DFT results

PBEsol ΔSCF on r2SCAN+rVV10 geometries predicts that a surface Ti atom (bonded to 5 N, and to Cl of the adsorbate; level with the adsorbate-free surface's top heavy atom; one of 4 alike) beside the adsorbed product of the step TaCl5 → TaCl4* + Cl* on bare TiN(100) (coverage 0.86 per nm²) (remark: its lab check passed, but had no case like this; its calibration, in a metal, may not carry over; the product may have lower forms) has a Ti 2p3/2 core-level binding energy (CLBE, Fermi-level reference, aligned to one measured peak) of 454.82 eV.
HSE06 ΔSCF on r2SCAN+rVV10 geometries predicts that a surface Ti atom (bonded to 4 O and Cl, and to F of the adsorbate; 2.6 Å below the adsorbate-free surface's top heavy atom) beside reacted F2 (split into 2 × F (on Ti)) on chlorinated rutile TiO2(110), with 2.6 terminal Cl and 2.6 bridging Cl per nm² (surface coverage 0.87 nm⁻²) (remark: its lab check passed, but had no case like this; its calibration, in a metal, may not carry over; other products may be lower; less sure, as electrons probably drifted into a level that the hole pulls down; less sure for a transition metal in a compound) has a Ti 2p3/2 BE (vs. E_vac of the adsorbate-free surface, one-point calibration to experiment) of 464.69 eV.
LAK ΔSCF on r2SCAN geometries gives a Ti atom (bonded to 5 N at 2.02 to 2.17 Å and 1 O at 2.15 Å; bonded to the added O; 4.4 Å into the electrode from the electrode's other outer plane) at O on N's site (4.4 Å into the electrode from the electrode's outer plane) in a stack of metal-insulator-metal stack of monoclinic (010) HfO₂ with (001) TiN electrodes and an additional oxygen dose of 7.5 × 10¹⁴ atoms/cm² (remark: atoms' shifts narrowly missed their lab check; one small model of the interface) a Ti 2p3/2 XPS peak position in binding energy (E_F = 0, calibrated to one measured peak) of 455.20 eV and a Ti 2p core-level shift (CLS) referenced to the mean binding energy within the electrode in the absence of the defect of 0.18 eV.
PBEsol ΔSCF on r2SCAN+rVV10 geometries gives a surface Ti atom (bonded to 9 Ti, and to Cl of the adsorbate; 0.1 Å below the adsorbate-free surface's top heavy atom; one of 4 alike) beside reacted HfCl4 (split into Cl2Hf (on Ti) and 2 × Cl (on Ti)) on bare Ti(0001) slab (surface coverage 0.84 nm⁻²) (remark: its lab check passed, but had no case like this; other products may be lower) a Ti 2p3/2 core-level binding energy (CLBE, Fermi-level reference, aligned to one measured peak) of 453.73 eV and a ΔBE(Ti 2p3/2) vs. the substrate peak of 0.00 eV.
r2SCAN ΔSCF on r2SCAN+rVV10 geometries gives a surface Ti atom (bonded to 7 Si, and to N of the adsorbate; 0.1 Å above the adsorbate-free surface's top heavy atom; one of 2 alike) beside intact adsorbed Zr(NMe2)4 on pristine C54 TiSi₂(001) (surface coverage 0.64 nm⁻²) (remark: its lab check passed, but had no case like this; the thin slab distorts; the surface is metastable, as it has a lower form; its calibration, in a metal, may not carry over; a bond of the surface opens) a Ti 2p3/2 core-level binding energy (CLBE, Fermi-level reference, aligned to one measured peak) of 454.07 eV.
RPBE ΔSCF on r2SCAN+rVV10 geometries predicts that a Ti atom (bonded to 4 O, and to N of the surface) of intact adsorbed Ti(OiPr)4 on bare cubic TaN(100), distorted (coverage 0.65 per nm²) (remark: its lab check passed, but had no case like this; the thin slab distorts; the surface is metastable, as it has a lower form; the slab is probably too thin, so it may be 0.4 eV off; its calibration, in a metal, may not carry over; less sure for a transition metal in a compound) has a Ti 2p3/2 core-level binding energy (CLBE, Fermi-level reference, aligned to one measured peak) of 454.84 eV.